Computed values

Task: estimate the r²SCAN + T-matrix and Boltzmann transport result for the point defect Na_In in rhombohedral ZnInGaO₄ (IGZO) (space group R3m, No. 160) (ordered model, charge -2, no free-carrier scattering, 1e20 defects/cm³, averaged over directions) (remark: this method missed its lab check on dopants that give free carriers; the defect's scattering is probably a little low; the change in the bonds probably reaches beyond the atoms calculated; the real, disordered material conducts heat much less well).
Answer: lattice thermal conductivity at 300 K (with only the defect's force-constant change) 19.9 W/(m K)

Task: estimate the optB88-vdW//rev-vdW-DF2 result for CH₃N(C)CHCH(O)N(CH₃)CH₃* on Co(0001) (remark: the same calculation in rev-vdW-DF2 missed its lab check).
Answer: formation energy (against CH4(g), NH3(g), H2O(g) and H2(g)) 6.22 eV